First-principles data

## As₃Ca₂CuPd₄ (#115)
r²SCAN results
wavelength (dip in reflectance): 670 nm
reflectance (dip in reflectance): 49 %

## CuHfPdRh (#216)
r²SCAN results
wavelength (dip in reflectance): 490 nm
reflectance (dip in reflectance): 47 %

## Sr2IrIn6 (P-3m1)
r²SCAN results
wavelength (dip in reflectance): 480 nm
reflectance (dip in reflectance): 53 %

## Au₂Ca₃Pb₃ (#189)
r²SCAN results
wavelength (dip in reflectance): 470 nm
reflectance (dip in reflectance): 49 %

## BaLaMg2In2 (P-3m1)
r²SCAN results
wavelength (dip in reflectance): 700 nm
reflectance (dip in reflectance): 51 %

## Au₄BaMg₂Zn (#166)
r²SCAN results
wavelength (dip in reflectance): 580 nm
reflectance (dip in reflectance): 63 %

## CoSn2 (Fm-3m)
r²SCAN results
wavelength (dip in reflectance): 430 nm
reflectance (dip in reflectance): 37 %

## Ba₂N₂Si (#64)
r²SCAN results
wavelength (dip in reflectance): 660 nm
reflectance (dip in reflectance): 19 %

## Ge₃La₂LiPt₄ (#115)
r²SCAN results
wavelength (dip in reflectance): 410 nm
reflectance (dip in reflectance): 35 %

## B₂Rh₂Zn (#139)
r²SCAN results
wavelength (dip in reflectance): 690 nm
reflectance (dip in reflectance): 41 %

## Cu₃Ge₄Sr₂Zn (#115)
r²SCAN results
wavelength (dip in reflectance): 480 nm
reflectance (dip in reflectance): 32 %

## Rh₂Sb₄Sr₃ (#12)
r2SCAN+rVV10 results
wavelength (dip in reflectance): 420 nm
reflectance (dip in reflectance): 37 %

## Ca₄Ga₃Mg (#123)
r²SCAN results
wavelength (dip in reflectance): 580 nm
reflectance (dip in reflectance): 55 %

## Ba₂BiCu₂S₅ (#12)
r²SCAN results
wavelength (dip in reflectance): 690 nm
reflectance (dip in reflectance): 16 %

## CuNiRuSi (#216)
r²SCAN results
wavelength (dip in reflectance): 430 nm
reflectance (dip in reflectance): 41 %

## Ca2LaPt2 (P21/m)
r²SCAN results
wavelength (dip in reflectance): 450 nm
reflectance (dip in reflectance): 33 %